Computed values

Compound, System, Functional, Remark, a_iso(¹¹⁵In) [MHz], ¹¹⁵In hyperfine coupling tensor principal component (smallest in magnitude) [MHz], Intermediate-magnitude principal value of the ¹¹⁵In hyperfine tensor [MHz], ¹¹⁵In hyperfine coupling tensor principal component (largest in magnitude) [MHz]
amorphous InGaZnO4 with a low mass density of 5.24 g cm⁻³, "In atom (neighbours O at 2.10, 2.14, 2.18, 2.20, 2.22 and 2.28 Å; nearest metal Ga at 2.86 Å; 4.01 Å from the defect) at an O vacancy (charge +1; the missing O was bonded to 2 In and 1 Ga; nearest metals In at 2.4 Å, In at 2.5 Å, Ga at 3.1 Å, Ga at 3.1 Å and In at 3.5 Å)", HSE06 on r2SCAN geometries, not checked against measurements; a learned potential made the glass; this method's Ga and In couplings were 30 to 70% too small in two measured radicals; the isotropic part lacks core polarization; this form is never the stable one in HSE06, 139, 135, 136, 146
"In-Ga-Zn oxide (amorphous, 3:2:1 metal atomic ratio)", "In atom (neighbours O at 2.08, 2.09, 2.12, 2.16 and 2.17 Å; nearest metal In at 3.28 Å; 4.8 Å from the defect) at an O vacancy (charge +1; the missing O was bonded to 3 In; nearest metals In at 2.1 Å, In at 2.4 Å, In at 3.2 Å, In at 3.3 Å and Ga at 3.5 Å)", r2SCAN, not checked against measurements; a learned potential made the glass; it may ionize in a larger cell; this method's Ga and In couplings were 30 to 70% too small in two measured radicals; the isotropic part lacks core polarization; this form is never the stable one in HSE06, 288, 285, 286, 294
"In-Ga-Zn oxide (amorphous, 2:3:1 metal atomic ratio)", "In atom (neighbours O at 2.10, 2.11, 2.14, 2.16, 2.31 and 2.37 Å; nearest metal In at 2.99 Å; 4.02 Å from the defect) at an O vacancy holding one H (charge 0; as H on metal; the missing O was bonded to 2 In, 1 Ga and 1 Zn; nearest metals In at 1.9 Å, In at 2.0 Å, In at 2.6 Å, In at 2.8 Å and Ga at 3.4 Å)", LAK on r2SCAN geometries, not checked against measurements; a learned potential made the glass; the isotropic part lacks core polarization; this form is never the stable one in HSE06, 56.7, 55.8, 56.5, 57.7
"In-Ga-Zn oxide (amorphous, 3:1:2 metal atomic ratio)", "In atom (neighbours O at 2.10, 2.16, 2.18, 2.19 and 2.20 Å; nearest metal Ga at 2.97 Å; 2.5 Å from the defect) at an O vacancy (charge +1; the missing O was bonded to 1 In, 1 Ga and 2 Zn; nearest metals Zn at 2.1 Å, Zn at 2.1 Å, In at 2.5 Å, Ga at 2.9 Å and Ga at 3.2 Å)", HSE06 on r2SCAN geometries, not checked against measurements; a learned potential made the glass; it may ionize in a larger cell; this method's Ga and In couplings were 30 to 70% too small in two measured radicals; the isotropic part lacks core polarization; this form is never the stable one in HSE06, 246, 239, 240, 260
non-crystalline In-Ga oxide of metal composition In:Ga = 1:1, "In atom (neighbours O at 2.05, 2.14, 2.39 and 2.49 Å; nearest metal Ga at 3.24 Å; 2.65 Å from the defect) with the most spin in its sphere at an O vacancy holding one H (charge 0; as H on metal; the missing O was bonded to 2 In and 1 Ga; nearest metals Ga at 1.8 Å, In at 2.3 Å, In at 2.6 Å, In at 3.7 Å and In at 3.7 Å)", LAK on r2SCAN geometries, not checked against measurements; a learned potential made the glass; it may ionize in a larger cell; the isotropic part lacks core polarization; this form is never the stable one in HSE06, 7738, 7666, 7672, 7877
"In-Ga-Zn oxide (amorphous, 2:1:1 metal atomic ratio)", "In atom (neighbours O at 2.02, 2.07, 2.10 and 2.56 Å; nearest metal Zn at 2.97 Å; 1.99 Å from the defect) with the most spin in its sphere at an O vacancy (charge +1; the missing O was bonded to 3 In and 1 Zn; nearest metals Zn at 1.9 Å, In at 2.0 Å, In at 2.4 Å, In at 2.7 Å and Zn at 3.5 Å)", r2SCAN, not checked against measurements; a learned potential made the glass; this method's Ga and In couplings were 30 to 70% too small in two measured radicals; the isotropic part lacks core polarization; this form is never the stable one in HSE06, 2071, 1992, 1992, 2229
amorphous In-Ga oxide (In:Ga = 2:1), "In atom (neighbours O at 2.09, 2.10, 2.12, 2.18 and 2.36 Å; nearest metal Ga at 2.89 Å; 5.04 Å from the defect) at an O vacancy (charge +1; the missing O was bonded to 2 In and 1 Ga; nearest metals Ga at 1.9 Å, In at 2.0 Å, In at 2.7 Å, In at 3.3 Å and In at 3.5 Å)", HSE06 on r2SCAN geometries, not checked against measurements; a learned potential made the glass; it may ionize in a larger cell; this method's Ga and In couplings were 30 to 70% too small in two measured radicals; the isotropic part lacks core polarization; this form is never the stable one in HSE06, 160, 156, 156, 166